Compound & Symmetry & System & Functional & Bulk modulus [GPa] \\
\hline
monoclinic HfTa$_{2}$C$_{3}$ & #11 & - & PET-OMAD-S (machine-learned potential) & 282 \\
cubic TaMo$_{3}$C$_{4}$ & #221 & - & SevenNet-0 (machine-learned potential) & 307 \\
chalcopyrite MgGeAs$_{2}$ & - & fixed MgSiAs$_{2}$ cell & r2SCAN+D3(BJ) & 78 \\
cubic Sc$_{3}$NbN$_{4}$ & #221 & - & r²SCAN & 245 \\
ScGa2AlN4 & Cmmm & - & PET-OMAD-S (machine-learned potential) & 218 \\
tetragonal Mg$_{2}$CdAsCl$_{3}$ & #123 & - & PBE & 49 \\
rhombohedral CdInAlO$_{4}$ & #160 & - & MACE-MPA-0 (machine-learned potential) & 144 \\
trigonal Ga$_{3}$As$_{2}$Sb & #156 & - & PBEsol & 61 \\